r2SCAN+rVV10 gives ZrCl4 on a Si(100)-(2×1) slab whose dimer atoms each carry one H (coverage 0.85 per nm², intact) a shortest Zr-H bond length between adsorbate and surface of 2.34 Å and a largest change in Zr–Cl bond distance upon adsorption of 0.019 Å.